First-principles data

| Crystal | Symmetry | Case | Functional | Average DOS within approximately ±0.2 eV of the Fermi level [states/eV per atom] | Strain energy [meV/atom] | Average in-plane normal stress (+ tensile, − compressive) [GPa] |
|---|---|---|---|---|---|---|
| tetragonal NbZrHfN₃ | I4mm, No. 107 | +3% (001) biaxial strain | DFT-PBEsol | 0.392 | 40.51 | 18.26 |